DFT results

| formula | space group | theory | result |
|---|---|---|---|
| Bi | Im-3m | r2SCAN+rVV10 | ⟨V_Bader⟩(Bi) 30.6 Å3 |
| Ni2Hf4SbP | Pm, #6 | DFT-r2SCAN | ⟨V_Bader⟩(Hf) 14.9 Å3; ⟨V_Bader⟩(Ni) 17.8 Å3; ⟨V_Bader⟩(Sb) 25.5 Å3; ⟨V_Bader⟩(P) 20.1 Å3 |
| Rb2SrZn2Se4 | C2/m | r2SCAN+rVV10 | ⟨V_Bader⟩(Rb) 29.0 Å3; ⟨V_Bader⟩(Sr) 18.7 Å3; ⟨V_Bader⟩(Zn) 14.8 Å3; ⟨V_Bader⟩(Se) 38.1 Å3 |
| Y3InO | I4/mmm | DFT-r2SCAN | ⟨V_Bader⟩(Y) 19.5 Å3; ⟨V_Bader⟩(In) 43.8 Å3; ⟨V_Bader⟩(O) 13.7 Å3 |
| InSr5S6 | C2/m, #12 | r2SCAN+rVV10 | ⟨V_Bader⟩(Sr) 18.7 Å3; ⟨V_Bader⟩(In) 21.8 Å3; ⟨V_Bader⟩(S) 34.0 Å3 |
| Sc3CeRb3Se8 | R-3m, #166 | r2SCAN+rVV10 | ⟨V_Bader⟩(Rb) 28.3 Å3; ⟨V_Bader⟩(Ce) 19.2 Å3; ⟨V_Bader⟩(Sc) 10.9 Å3; ⟨V_Bader⟩(Se) 36.7 Å3 |
| C8H14CdO12 | P-1, #2 | r2SCAN+rVV10 | ⟨V_Bader⟩(Cd) 14.6 Å3; ⟨V_Bader⟩(H) 2.9 Å3; ⟨V_Bader⟩(C) 8.1 Å3; ⟨V_Bader⟩(O) 16.3 Å3 |
| RhNb2Ta | P42/mmc, #131 | DFT-r2SCAN | ⟨V_Bader⟩(Ta) 16.3 Å3; ⟨V_Bader⟩(Nb) 15.3 Å3; ⟨V_Bader⟩(Rh) 21.1 Å3 |